Simulation summary

formula & symmetry & method & result \\
\hline
Ba2B10O17 & P-1 & r2SCAN+rVV10 & lattice parameter a 6.692 Å; b 9.780 Å; length of lattice vector c 9.929 Å; interaxial angle alpha 77.33 deg; β 83.54 deg; γ 73.82 deg \\
In2Te3 & Imm2 & MS2 & lattice parameter a 4.386 Å; b 13.209 Å; length of lattice vector c 6.260 Å \\